| Formula | Case | Method | Remark | Result |
|---|---|---|---|---|
| sapphire (Al2O3) | vacancy–Si defect pair (v(Al)–Si(Al)), charge -2, atom: O with 3 Al at 1.76 to 1.84 Å, 2.1 Å from the defect | r2SCAN meta-GGA | - | Bader charge of O (ground state) -1.64 e; change in the Bader charge of O (from the perfect crystal) 0.03 e |
| Si-Si bond-breaking attack of OH⁻(aq) on the SiH2(SiH3)-SiH3 cluster model of silicon | plus 3 explicit H2O, etchant conc. 1 M, proceeding associatively | ωB97M-V/C-PCM//B3LYP-D4 | this method missed its lab check; the change with temperature is unreliable | log10 of the Eyring rate per bond in s⁻¹ (80 °C, 1 mol/L of etchant) 4.7 |
| amorphous TiO2 with 4.1 OH per 100 Å² of surface | reaction O-H* + TiCl4 → O-TiCl3* + HCl at a full inhibitor layer of butanethiol (bound by BuSH + OH* → C4H9S* + H2O; 2.7 per nm²), 1.46 nm² surface unit cell, gas-phase pressure of 10 Pa | transition-state theory on ωB97M-V//r2SCAN+rVV10 | not checked against measurements; an unconfirmed saddle; one patch of a glass that a learned potential made; the separated products may be too high; with estimated vibrations | log10 of the net rate per site in s⁻¹, ignoring competing reactions (150 °C) 0.8; log10 of the net rate per site in s⁻¹, ignoring competing reactions (250 °C) 3.1; log10 of the net rate per site in s⁻¹, ignoring competing reactions (350 °C) 4.1 |
| Ru(0001) with its terrace covered by 6.0 Cl per nm² | etch step *RuO3 + *Cl → RuO3Cl(g) (the Ru is an adatom, and takes Cl from the terrace), A = 1.01 nm² per surface cell | r2SCAN+rVV10 | not checked against measurements; a higher saddle may lie on the way; the product is barely a minimum; the saddle may be that of another motion | reverse barrier (from the adsorbed products) 0.01 eV |
| gaseous Ru(CO)4(NCMe) | name: (acetonitrile)tetracarbonylruthenium | PBE0-D3(BJ)//ωB97X-D3(BJ) | not checked against measurements | vertical ionization energy 7.59 eV; adiabatic ionization energy 6.61 eV; adiabatic electron affinity (the anion is in loosely held pieces) 1.46 eV; anion vertical detachment energy (the anion is in loosely held pieces) 3.31 eV |
| HCl on a GaAs(110) slab terminated by one OH per top Ga atom and one H per top As atom | coverage 0.74 per nm², reacted: split into Cl (on Ga) and OH2 (with OH from the surface, unbound), 1 Cl-H bond opened | r2SCAN+rVV10 | not checked against measurements; the surface is metastable, as it has a lower form | reactive adsorption energy from the gas (negative if exothermic) -1.35 eV |
| the aqueous reaction CH3C(O)OOH + Si(SiH3)3(OSiH3) → CH3COOH + Si(SiH3)2(OSiH3)2 | undissociated molecules at 1 mol/L in pure water, no explicit solvent | ωB97M-V/C-PCM//B3LYP-D4 | checked against only a few measurements | Gibbs energy of reaction at 25 °C -520.8 kJ/mol |
| c-Si | H–Fe defect pair (H(i)–Fe(i)), M_tot = 2 μ_B at q = +1, M_tot = 3 μ_B at q = 0, metastable state at q = 0 | DD-r2SCAN | from an extrapolated curve; such values missed their lab check | relaxation energy (charge 0, from the geometry of charge +1) 0.36 eV |